According to r2SCAN, an O atom (bonded to 2 In and 2 Ga at 1.93 to 2.18 Å) in amorphous In-Ga-Zn oxide (In:Ga:Zn = 4:1:1) (defect-free, quenched sample 3) (remark: such values missed their lab check; a learned potential made the glass) has a ¹⁷O quadrupolar coupling constant C_Q of -3.39 MHz and a quadrupole asymmetry parameter η of 0.17.